{"formula": "Mg3CdZn2O6", "sg": "Cm", "case": "neutral Cd-on-Zn antisite (site 1 of 2), 36-atom cell", "xc": "PBEsol+D3(BJ)", "computed widest band gap in the vicinity of the Fermi level [eV]": 1.254, "computed electronic gap between occupied and empty levels [eV]": 1.254}
{"formula": "2H-VS2", "sg": "P63/mmc", "case": "sheet, 3 layers", "xc": "DFT-LDA", "vacuum work function [eV]": 6.16}
{"formula": "CdF₄Mg", "sg": "Cmmm", "case": "O_F (4-fold site), 12.5% O doping, +1.5% biaxial strain in the (010) plane ({110} in the parent tetragonal cell)", "xc": "HSE06@PBE", "computed electronic gap between occupied and empty levels [eV]": 3.420, "net magnetic moment of the simulation cell (spin only) [μB]": 1, "maximum site-projected spin moment [μB]": 0.523}
{"formula": "Pd₂Pt₂S₄SeTe₃", "case": "isolated sheet", "xc": "RPBE", "remark": "doubtful", "conduction band minimum below the vacuum level [eV]": 3.65}
{"formula": "CGeSi₄", "sg": "P3m1", "case": "neutral V_Si (site 2 of 4), 24-atom host supercell", "xc": "r2SCAN meta-GGA", "near-Fermi-level density of states (DOS, window half-width ≈ 0.4 eV) [states/eV per atom]": 0.159}
{"formula": "As₃GaIn₂(11-20) surface", "sg": "P3m1", "case": "film thickness 4.3 Å", "xc": "PET-OMAD-S (machine-learned potential)", "E_surf [J/m²]": 0.46}
{"formula": "S₃SeSn₂", "case": "isolated sheet", "xc": "HSE06 hybrid DFT", "conduction band minimum below the vacuum level [eV]": 5.11}
{"formula": "Mo₂SSe₃", "sg": "Cm", "case": "isolated sheet, N = 2 layers", "xc": "HSE06@PBE", "computed minimum direct band gap [eV]": 1.788}